{"compound": "yttrium-doped zinc blende Al₀.₇₅Sc₀.₂₅N, 12.5 at.% on the cation sublattice", "system": "no applied stress, one SQS realization with cell contents Al₃₀Sc₁₂Y₆N₄₈", "method": "r2SCAN+rVV10", "remark": "not checked against measurements", "lattice constant a [Å]": 4.595}
{"compound": "amorphous In-Ga-Zn oxide (In:Ga:Zn = 10:1:1)", "system": "O atom (bonded to 4 In at 2.15 to 2.19 Å), defect-free, quenched sample 2", "method": "HSE06 on r2SCAN geometries", "remark": "such values missed their lab check; a learned potential made the glass", "quadrupole coupling C_Q of ¹⁷O [MHz]": -1.69}
{"compound": "amorphous indium-zinc oxide (1:5 In:Zn)", "system": "O atom (neighbours In at 2.18 Å (which has 6 O), Zn at 2.18 Å (4 O), Zn at 2.20 Å (5 O), In at 2.31 Å (5 O), In at 2.34 Å (6 O); H at 2.30 Å; 2.3 Å from the defect) at interstitial H (charge 0; as H on metal; nearest metals Zn at 1.7 Å, Zn at 2.2 Å, Zn at 2.6 Å, In at 2.6 Å and Zn at 2.6 Å)", "method": "LAK on r2SCAN geometries", "remark": "a learned potential made the glass; this form is never the stable one in HSE06", "net s spin on the atom (in its PAW sphere) [electrons]": 0.006, "net p spin on the atom (in its PAW sphere) [electrons]": 0.126}
{"compound": "Si₂H₆ adsorbed on an α-cristobalite SiO₂(101) slab carrying 4.9 Si-CH₃ per nm²", "system": "coverage 0.61 × 10¹⁴ cm⁻², molecular state", "method": "ωB97M-V//r2SCAN+rVV10", "remark": "not checked against measurements", "adsorption energy (negative if bound) [eV]": -0.33}
{"compound": "β-Si3N4", "space_group": "P63/m", "system": "B on Si's site next to interstitial H, net spin 1 μB at charge -1 and 0 μB at charge -2, in a metastable form at charge -1", "method": "HSE06", "remark": "it has rearranged away from the named sites; one charge is never the lowest (negative U); the pair isn't bound at some charges", "mass-weighted displacement ΔQ between the charge states (-1/-2) [amu^½ Å]": 1.00, "largest displacement of an atom between the charge states (-1/-2) [Å]": 0.10}
{"compound": "Cl on O's site in amorphous InGaZnO4 (cooled at 270 K/ps)", "system": "at an O site originally bonded to Ga at 1.90 Å, Ga at 2.04 Å, In at 2.12 Å, In at 2.30 Å", "method": "DD-PBE0", "remark": "a learned potential made the glass; not checked against measurements; one site in one model; includes a lasting rearrangement of the glass", "transition level below conduction band (+1/-1) [eV]": -0.37}
{"compound": "bare WC(0001), ending in W", "system": "etch step CH3F(g) → CH2 (on 3 W) + F (on 1 W) + H (on 3 W) (CH3F breaking its C-F bond), cell area 0.88 nm²", "method": "RPBE//r2SCAN+rVV10", "remark": "not checked against measurements", "adsorption energy before reaction (negative if bound) [eV]": 0.12, "reaction energy (from the separated reactants to the product) [eV]": -1.76}
{"compound": "gas-phase reaction Si(CH3)3(OCH3) + Si(OH)(OSiH3)3 → Si(OH)(CH3)3 + Si(OCH3)(OSiH3)3", "system": "second reactant: a molecular model of a lone silanol; surface modeled: silica", "method": "ωB97X-D3(BJ)", "activation entropy at 298 K and 1 bar (from separated reactants, singlet path) [J/(mol K)]": -257.7, "zero-point contribution to the activation enthalpy (from separated reactants, singlet path) [kJ/mol]": 13.0}